When BaGa2LuPd2 (space group #164) is calculated with optB88-vdW, the formation energy per atom is -0.78 eV atom⁻¹.
We ran SevenNet-0 (machine-learned potential) on VPd2Al (space group Fm-3m) (remark: not the ground state) and found that its formation energy per atom is -0.47 eV atom⁻¹.